r2SCAN predicts that SrMn2BiO6 in I4mm (-3.6% uniaxial strain along [100], other dimensions held) (remark: doubtful) has a strain energy E$_{s}$ of 14.76 meV per atom.
PBE predicts that HfMgO$_{8}$Ta$_{2}$ in C2 (under uniaxial strain of -0.5% in the [001] direction) has a strain energy E$_{s}$ of 0.274 meV per atom and a uniaxial stress (+ tensile, − compressive) of -1.473 GPa.
SevenNet-0 (machine-learned potential) predicts that Sn3SiO8 in Cmmm (+1% uniaxial strain along [001]) has a strain energy E$_{s}$ of 1.053 meV per atom and a uniaxial stress (+ tensile, − compressive) of 2.955 GPa.
PET-OMat-S+D3(BJ) (machine-learned potential) predicts that Ta2NbAsO10 in Amm2 (-1.5% biaxial strain in the (001) plane) has a strain energy E$_{s}$ of 3.887 meV per atom and an average of the two in-plane principal stresses (tension taken as positive) of -2.580 GPa.
PBE gives wolframite-type O$_{4}$ScTa (under uniaxial strain of -1.5% in the [001] direction) a strain energy E$_{s}$ of 1.841 meV per atom and a uniaxial stress (+ tensile, − compressive) of -3.171 GPa.
PET-OMAD-S (machine-learned potential) predicts that Ge$_{7}$SiSn$_{4}$ in P3m1 (under biaxial strain of -0.8% in the (0001) plane) has a strain energy E$_{s}$ of 1.089 meV per atom and an average of the two in-plane principal stresses (tension taken as positive) of -0.825 GPa.
MACE-MPA-0 (machine-learned potential) predicts that a sheet of C (-0.5% uniaxial strain in its plane, at right angles to a shortest lattice vector) has a strain energy E$_{s}$ of 0.576 meV per atom and a uniaxial stress as force per unit width (positive for tension) of -1.424 N/m.
MACE-MPA-0+D3(BJ) (machine-learned potential) gives ordered Cd$_{0.25}$Zn$_{0.75}$O in R3m (under biaxial strain of -0.75% in the (0001) plane) a strain energy E$_{s}$ of 0.865 meV per atom and an average of the two in-plane principal stresses (tension taken as positive) of -1.421 GPa.
PET-OMat-S (machine-learned potential) predicts that a two-dimensional structure of Bi$_{2}$S$_{3}$ (biaxial in-plane strain ε = -2%) has a strain energy E$_{s}$ of 3.515 meV per atom and an average in-plane stress (tensile positive) of -0.686 N/m.
PBE predicts that AlInO$_{3}$ in R3c (+1% biaxial strain parallel to (10$\bar{1}$0), zero out-of-plane strain) has a strain energy E$_{s}$ of 2.122 meV per atom and an average of the two in-plane principal stresses (tension taken as positive) of 3.615 GPa.
r2SCAN+D3(BJ) gives CuPt-type In$_{0.5}$Ga$_{0.5}$As (+4.5% biaxial strain parallel to (0001), zero out-of-plane strain) a strain energy E$_{s}$ of 45.13 meV per atom and an average of the two in-plane principal stresses (tension taken as positive) of 5.771 GPa.
MACE-MPA-0 (machine-learned potential) gives ordered Ge$_{2.5}$Si$_{1.5}$C in R3m (under biaxial strain of -1.5% in the (0001) plane) a strain energy E$_{s}$ of 3.954 meV per atom and an average of the two in-plane principal stresses (tension taken as positive) of -2.350 GPa.